DFT results

MgSr5O6 (space group C2/m) by GGA-PBEsol (remark: doubtful) -> harmonic mean of the directional hole effective masses 0.841 m₀
Zn4SSe2Te (space group P3m1) by r²SCAN -> harmonic mean of the directional hole effective masses 0.321 m₀